Calculated properties

Calculations on an adlayer of Al(CH3) on Mo(110) (1.12 nm² cell) with optB88-vdW//rev-vdW-DF2 (remark: not checked against measurements; lies above a mixture of thinner and denser layers in rev-vdW-DF2) yield an E_f per adsorbate at 5.3 nm⁻² (average, referenced to Al(s), CH4(g) and H2(g)) of -0.92 eV.
Calculations on atomic I adlayer on Ir(111) (periodic surface cell of 1.03 square nanometres) with rev-vdW-DF2 yield an E_f per adsorbate at 6.8 nm⁻² (average, referenced to I2(g)) of -1.64 eV, an E_f per adsorbate at 7.8 nm⁻² (average, referenced to I2(g)) of -1.49 eV and an E_f per adsorbate at 8.7 nm⁻² (average, referenced to I2(g)) of -1.24 eV.
Calculations on an adlayer of TiCp on Si-terminated C49-TiSi2(021) (axes a < c < b) (periodic surface cell of 1.9 square nanometres) with RPBE//rev-vdW-DF2 (remark: not checked against measurements) yield an E_f per adsorbate at 0.5 nm⁻² (average, referenced to Ti(s), CH4(g) and H2(g)) of 4.14 eV, an E_f per adsorbate at 1.1 nm⁻² (average, referenced to Ti(s), CH4(g) and H2(g)) of 4.17 eV, an E_f per adsorbate at 1.6 nm⁻² (average, referenced to Ti(s), CH4(g) and H2(g)) of 4.19 eV, an E_f per adsorbate at 2.1 nm⁻² (average, referenced to Ti(s), CH4(g) and H2(g)) of 4.40 eV, an E_f per adsorbate at 2.6 nm⁻² (average, referenced to Ti(s), CH4(g) and H2(g)) of 4.69 eV and an E_f per adsorbate at 3.2 nm⁻² (average, referenced to Ti(s), CH4(g) and H2(g)) of 4.93 eV.
With optB88-vdW//rev-vdW-DF2, we obtain for the N adatom layer on the NiSi (010) facet with mixed nickel/silicon termination (axis convention b < a < c) (periodic surface cell of 1.16 square nanometres) (remark: not checked against measurements) an E_f per adsorbate at 0.9 nm⁻² (average, referenced to N2(g)) of -1.06 eV, an E_f per adsorbate at 3.5 nm⁻² (average, referenced to N2(g)) of -1.08 eV, an E_f per adsorbate at 5.2 nm⁻² (average, referenced to N2(g)) of -1.06 eV and an E_f per adsorbate at 6.9 nm⁻² (average, referenced to N2(g)) of -1.06 eV.
With rev-vdW-DF2, we obtain for an adlayer of SiH3 on Cu(111) (0.9 nm² cell) a mean energy of formation per adsorbate from SiH4(g) and H2(g) at 7.8 per nm² of -0.29 eV.
Calculations on SiCl/Mo5Si3(110) adlayer system with Si termination (periodic surface cell of 1.01 square nanometres) with r²SCAN+rVV10//rev-vdW-DF2 (remark: not checked against measurements; at best metastable in rev-vdW-DF2) yield an average formation energy per adsorbate at a coverage of 9.9 nm⁻², relative to gas-phase SiH4, HCl and H2 of -1.00 eV.
With r²SCAN+rVV10//rev-vdW-DF2, we obtain for the CH3O adsorbate layer on the mixed Mo–Si termination of tetragonal MoSi2(110) (periodic surface cell of 1.25 square nanometres) (remark: not checked against measurements; the surface itself rearranges) an average formation energy per adsorbate at a coverage of 9.6 nm⁻², relative to gas-phase CH4, H2O and H2 of 0.60 eV.
With optB88-vdW//rev-vdW-DF2, we obtain for an adlayer of atomic Nb on Si-terminated NbSi2(10-12) (1.53 nm² cell) (remark: not checked against measurements; the surface itself rearranges; may be far too high, as forms that rebuild the surface were set aside) an adlayer formation energy per adsorbate at 6.5/nm², with bulk Nb as the reference state of 0.16 eV and an adlayer formation energy per adsorbate at 7.8/nm², with bulk Nb as the reference state of 0.17 eV.
With rev-vdW-DF2, we obtain for OH/CoSi2(111) adlayer system with Si termination (periodic surface cell of 1.12 square nanometres) (remark: not checked against measurements) a mean energy of formation per adsorbate from H2O(g) and H2(g) at 0.9 per nm² of -0.70 eV.
Calculations on an adlayer of CH3O on Si-terminated PtSi(011) (axes b < a < c) (1.58 nm² cell) with optB88-vdW//rev-vdW-DF2 (remark: not checked against measurements; the surface itself rearranges; at best metastable in rev-vdW-DF2; may be far too high, as forms that rebuild the surface were set aside) yield an average formation energy per adsorbate at a coverage of 8.9 nm⁻², relative to gas-phase CH4, H2O and H2 of 0.00 eV.
With RPBE//rev-vdW-DF2, we obtain for an adlayer of atomic Ni on Ni-terminated δ-Ni2Si(100) (axes b < a < c) (periodic surface cell of 1.05 square nanometres) (remark: not checked against measurements) an adlayer formation energy per adsorbate at 1.0/nm², with bulk Ni as the reference state of -0.08 eV and an adlayer formation energy per adsorbate at 22.9/nm², with bulk Ni as the reference state of 0.17 eV.
With RPBE//rev-vdW-DF2, we obtain for an adlayer of CH3O on Rh(111) (1.01 nm² cell) an average formation energy per adsorbate at a coverage of 1.0 nm⁻², relative to gas-phase CH4, H2O and H2 of 1.68 eV, an average formation energy per adsorbate at a coverage of 3.0 nm⁻², relative to gas-phase CH4, H2O and H2 of 1.71 eV, an average formation energy per adsorbate at a coverage of 4.0 nm⁻², relative to gas-phase CH4, H2O and H2 of 1.72 eV, an average formation energy per adsorbate at a coverage of 5.0 nm⁻², relative to gas-phase CH4, H2O and H2 of 1.83 eV, an average formation energy per adsorbate at a coverage of 6.0 nm⁻², relative to gas-phase CH4, H2O and H2 of 1.89 eV and an average formation energy per adsorbate at a coverage of 7.0 nm⁻², relative to gas-phase CH4, H2O and H2 of 1.93 eV.
With rev-vdW-DF2, we obtain for an adlayer of Cp on Al/Ni-terminated NiAl(110) (1.64 nm² cell) (remark: not checked against measurements; a forced packing, past saturation) a mean energy of formation per adsorbate from CH4(g) and H2(g) at 6.1 per nm² of 6.71 eV.
With rev-vdW-DF2, we obtain for CN(ads) on IrAl(110), mixed Al–Ir termination (periodic surface cell of 1.02 square nanometres) (remark: not checked against measurements; at best metastable in rev-vdW-DF2; a forced packing, past saturation) an average formation energy per adsorbate at a coverage of 12.7 nm⁻², relative to gas-phase CH4, NH3 and H2 of 3.25 eV.
With RPBE//rev-vdW-DF2, we obtain for an adlayer of CH3C on Si-terminated IrSi(011) (axes b < a < c) (1.57 nm² cell) (remark: not checked against measurements) a mean energy of formation per adsorbate from CH4(g) and H2(g) at 0.6 per nm² of 2.69 eV and a mean energy of formation per adsorbate from CH4(g) and H2(g) at 2.5 per nm² of 2.88 eV.
Calculations on a Cp overlayer on the mixed Al/Sc-terminated (111) face of Al3Sc (periodic surface cell of 2.03 square nanometres) with optB88-vdW//rev-vdW-DF2 (remark: not checked against measurements; the surface itself rearranges; at best metastable in rev-vdW-DF2; a forced packing, past saturation) yield a mean energy of formation per adsorbate from CH4(g) and H2(g) at 3.9 per nm² of 5.03 eV.
With rev-vdW-DF2, we obtain for the N(CH3)2 adlayer on the Si-terminated ZrSi2(021) surface (c < a < b) (periodic surface cell of 0.92 square nanometres) (remark: not checked against measurements; the surface itself rearranges; a forced packing, past saturation; may be far too high, as forms that rebuild the surface were set aside) an average formation energy per adsorbate at a coverage of 7.6 nm⁻², relative to gas-phase CH4, NH3 and H2 of 2.39 eV.
With r²SCAN+rVV10//rev-vdW-DF2, we obtain for an adlayer of TiCp on Si-terminated TiSi(210) (axes b < c < a) (periodic surface cell of 0.97 square nanometres) (remark: not checked against measurements; the program warned about an electronic state) an E_f per adsorbate at 3.1 nm⁻² (average, referenced to Ti(s), CH4(g) and H2(g)) of 4.66 eV.
With optB88-vdW//rev-vdW-DF2, we obtain for an adlayer of Al(CH3) on Pt(111) (1.29 nm² cell) (remark: not checked against measurements; the surface itself rearranges; a forced packing, past saturation) an E_f per adsorbate at 10.9 nm⁻² (average, referenced to Al(s), CH4(g) and H2(g)) of -1.13 eV.
With rev-vdW-DF2, we obtain for an adlayer of TaCp on Al-terminated Al3Ta(110) (periodic surface cell of 1.86 square nanometres) (remark: not checked against measurements; at best metastable in rev-vdW-DF2; a forced packing, past saturation) an E_f per adsorbate at 4.8 nm⁻² (average, referenced to Ta(s), CH4(g) and H2(g)) of 5.82 eV.
With RPBE//rev-vdW-DF2, we obtain for C2H5(ads) on CoAl(110), mixed Al–Co termination (periodic surface cell of 0.91 square nanometres) (remark: not checked against measurements) a mean energy of formation per adsorbate from CH4(g) and H2(g) at 7.7 per nm² of 2.52 eV and a mean energy of formation per adsorbate from CH4(g) and H2(g) at 8.8 per nm² of 2.80 eV.
Calculations on an adlayer of atomic C on Co/Si-terminated CoSi(100) (1.17 nm² cell) with RPBE//rev-vdW-DF2 (remark: not checked against measurements; the surface itself rearranges; may be far too high, as forms that rebuild the surface were set aside) yield a mean energy of formation per adsorbate from CH4(g) and H2(g) at 10.2 per nm² of 3.03 eV.
With RPBE//rev-vdW-DF2, we obtain for an adlayer of acac on Ru/Si-terminated CsCl-type RuSi(110) (1.7 nm² cell, acac: acetylacetonate) (remark: not checked against measurements) an average formation energy per adsorbate at a coverage of 4.1 nm⁻², relative to gas-phase CH4, H2O and H2 of 7.62 eV.
Calculations on an adlayer of atomic F on Si-terminated MnP-type RhSi(011) (axes b < a < c) (periodic surface cell of 1.58 square nanometres) with optB88-vdW//rev-vdW-DF2 (remark: not checked against measurements; the surface itself rearranges; at best metastable in rev-vdW-DF2; lies above a mixture of thinner and denser layers in rev-vdW-DF2; may be far too high, as forms that rebuild the surface were set aside) yield an E_f per adsorbate at 13.9 nm⁻² (average, referenced to F2(g)) of -3.58 eV and an E_f per adsorbate at 15.2 nm⁻² (average, referenced to F2(g)) of -3.50 eV.